Computed values

| Compound | System | Functional | Remark | Nearest-neighbor distance from adsorbate Ru to surface Ru [angstrom] | Shortest O–Ru bond length between adsorbate and surface [angstrom] | max. Ru-O bond length (adsorbate) [angstrom] |
|---|---|---|---|---|---|---|
| RuO4 adsorbed on Ru(0001) precovered with 11.8 H per nm² | 1.02 nm² cell | rev-vdW-DF2 | it may split as it lands | 2.84 | 2.14 | 1.95 |